DFT results

PW6B95-D3(BJ)//ωB97X-D3(BJ) gives the product complex of the gas-phase ligand exchange Rh(C2H4)2(acac) + SiH3N(CH3)2 → Rh(N(CH3)2)(C2H4)2 + SiH3OC(CH3)(CHC(CH3)(O)) (singlet; acac: acetylacetonate) (remark: not checked against measurements) a ΔH(298 K) relative to separated reactants of -20.4 kJ mol⁻¹.